Simulation summary

Task: estimate the r2SCAN+rVV10 result for GaZr4Se8 (R-3m).
Answer: electron occupation of the 4s subshell per gallium atom 1.7, gallium 4s band centre (filled states only, Fermi level at zero) -4.55 eV, electron occupation of the 4p subshell per gallium atom 1.3, electron occupation of the 4d subshell per zirconium atom 2.8, electron occupation of the 4p subshell per selenium atom 4.5 and selenium 4p band centre (filled states only, Fermi level at zero) -3.57 eV